DFT results

With LDA, we obtain for the orthorhombic AuCu₅(010) surface (Cmmm, no. 65) (d_slab = 11.0 Å) an electron work function of 4.79 eV.

Calculations on rhombohedral Mg₈Pt₆Sc (R3̄, no. 148) with r²SCAN yield a density of states N(E) averaged over approximately EF ± 0.4 eV of 0.374 states/eV per atom.

With SevenNet-0 (machine-learned potential), we obtain for Pb replacing Ru (PbRu) in tetragonal RuSn₂ (I4/mcm, no. 140) (1/8 substitution) an energy of substitution of 2.54 eV.

With HSE06, we obtain for the hexagonal Rh₃Ta(0001) surface (P6₃/mmc, no. 194) (d_slab = 6.6 Å) a density of states N(E) averaged over approximately EF ± 0.2 eV of 0.623 states/eV per atom.

Calculations on Nb substituting for Si in orthorhombic MgSiN2 (Pna21) (1 in 8) with HSE06 yield a lattice parameter along the a axis of 5.386 Å, a b of 6.470 Å, a cell length c of 5.020 Å, an average distance from the dopant site to its 4 nearest neighbors of 1.983 Å and a ΔV_atom/V_atom of 3.437 %.

With r²SCAN, we obtain for trigonal Al₂C₂Cr₃W (P3m1, no. 156) a bulk modulus B of 211 GPa.

Calculations on a neutral Cd-site vacancy (VCd) (site 2 of 2) in tetragonal As₄Cd₂GeSn (I4̄, no. 82) (relative to the pure elements, supercell of 32 atoms) with PBEsol (remark: doubtful) yield a formation enthalpy of 1.94 eV.

Calculations on rhombohedral AlAsGaSb (R3m, no. 160) with r²SCAN yield a lattice parameter along the a axis of 4.186 Å, a cell length c of 41.03 Å, a theoretical density of 4.694 g/cm^3, a mean nearest-neighbor separation of 2.524 Å and a shortest interatomic distance of 2.461 Å.

With HISS+SOC, we obtain for MgCd2Se3 (C2/m) a theoretical energy gap of 1.19 eV.

Calculations on the monoclinic Ba₂O₅Y₂(010) surface (C2/m, no. 12) (d_slab = 6.4 Å) with LDA yield a theoretical direct gap Eg,dir of 2.543 eV.

Calculations on Au replacing Pd (AuPd) (5-fold site) in triclinic Pd₄Sn₇Sr₃ (P1̄, no. 2) (1/8 substitution) with PBEsol yield a density of states N(E) averaged over approximately EF ± 0.4 eV of 0.448 states/eV per atom.

Calculations on LiSr4Fe3O12 (Im-3m) with r2SCAN+rVV10 yield a density of states N(E) averaged over approximately EF ± 0.4 eV of 0.317 states/eV per atom and a largest local magnetic moment (spin contribution) of 2.575 μB.

With HSE06, we obtain for a sheet of CdI2 a theoretical width of the largest electronic gap close to EF of 3.470 eV and a theoretical electronic gap between occupied and empty levels of 3.470 eV.

Calculations on tetragonal HfMgPt₁₄ (P4/mmm, no. 123) with r2SCAN+D3(BJ)-ATM yield a density of states N(E) averaged over approximately EF ± 0.4 eV of 1.015 states/eV per atom.

Calculations on Pb replacing Ga (PbGa) in hexagonal C₂GaHf₄Se (P6̄m2, no. 187) (1/4 substitution) with PBEsol yield a density of states N(E) averaged over approximately EF ± 0.4 eV of 0.234 states/eV per atom.

Calculations on monoclinic CLa₄Ni₃O₇ (C2, no. 5) (middle pair) with PBEsol+DMFT yield a largest screened d-shell local moment in the paramagnetic phase of 0.703 μB and a largest instantaneous d-shell magnetic moment of 1.076 μB.

Calculations on a neutral Ir-site vacancy (VIr) in cubic BaIrP (P2₁3, no. 198) (relative to the pure elements, supercell of 48 atoms) with r²SCAN yield a formation enthalpy of 1.36 eV.

Calculations on tetragonal NbRu₄Ti₃ (P4/mmm, no. 123) with HSE06 yield a density of states N(E) averaged over approximately EF ± 0.4 eV of 0.336 states/eV per atom.

With PBEsol, we obtain for the orthorhombic Cu₂GeHgS₂Te₂(110) surface (Fmm2, no. 42) (d_slab = 8.7 Å) (remark: doubtful: the cells may differ in a second way, such as a distortion that only some of them made, so their differences needn't come from the stated change) an ionisation energy of 4.78 eV.

With PBEsol, we obtain for orthorhombic AsCs₂Cu (Cmcm, no. 63) a bulk modulus B of 18 GPa.

With MS2, we obtain for a neutral Te-site vacancy (VTe) in hexagonal C₂SbSc₄Te (P6̄m2, no. 187) (relative to the pure elements, supercell of 32 atoms) (remark: doubtful: it includes the strain energy of another functional's geometry) a formation enthalpy of 2.36 eV.

Calculations on a neutral Ga-site vacancy (VGa) (site 1 of 3) in tetragonal Ca₂Cu₃Ga₄Zn (P4̄m2, no. 115) (calculated in a cell of 30 atoms) with HSE06 yield a density of states N(E) averaged over approximately EF ± 0.4 eV of 0.350 states/eV per atom.

With SevenNet-0 (machine-learned potential), we obtain for the tetragonal BCCoZr(100) surface (P4/nmm, no. 129) (d_slab = 10.1 Å) a surface formation energy of 2.22 J/m².

Calculations on Cu2Au3Sn (P1) with r²SCAN yield a heat of formation of 0.00 eV atom⁻¹.